Ba3Ca2O5 in P3; DFT-r2SCAN; formation energy -2.9 eV/atom
KSrTiOsO6 in #216; r2SCAN+U, by a search for non-collinear orders; net moment with spins free to turn 0.00 μB per formula unit
LiSi2N3 in Cmc21, (110) surface; DFT-r2SCAN; ionization energy 5.7 eV
MgScHfTiO6 in #146; DFT-r2SCAN; volume 11 Å³/atom
NaFe4Sb12 in #1; DFT-r2SCAN (remark: the magnetic order is undecided); net magnetic moment 0.1 μB/atom
W5MnIr6 in #25; DFT-r2SCAN; density 19.98 g/cm³; energy above competing phases 37 meV/atom; cohesive energy 7.44 eV/atom; states at Fermi level 0.51 per eV per atom
Hf2Nb2Fe4Ge3Si4 in I4/mmm; DFT-r2SCAN; density 8.56 g/cm³; energy above competing phases 17 meV/atom; cohesive energy 5.46 eV/atom; states at Fermi level 0.33 per eV per atom
Nb2Fe3Ge in #194, double counting: fixed, bands: r2scan, kelvin: 600; r2SCAN+DMFT at 600 K with a fixed double counting; magnetic ions' share of the states at the poorer edge of the gap by DMFT, taken as 0 if there is no gap or a wide band sets it 0.00 %
cubic CaF2; the RPA on two polymorphs; correction by the RPA to the energy above the start 0.0 meV per atom; energy above the start by the RPA 0.0 meV per atom
NiAs-type CrSe in P63/mmc; DFT-r2SCAN; net magnetic moment 2.0 μB/atom
BaZrNbSe5 in #1; DFT-r2SCAN; formation energy -1.6 eV/atom
RbAgSnBi2 in P2; DFT-r2SCAN; density 7.34 g/cm³; energy above competing phases 58 meV/atom; cohesive energy 2.45 eV/atom; states at Fermi level 0.29 per eV per atom
BaCdPF in #129; DFT-HSE06; computed band gap 1.9 eV
Sr5P2O2 in #135; r2SCAN+rVV10; formation energy -2.1 eV/atom
Zr8TaN9 in #139; DFT-r2SCAN; computed band gap 0.0 eV
NdPd3H4 in C2; r2SCAN+rVV10 (remark: 4f levels left out); computed band gap 0.0 eV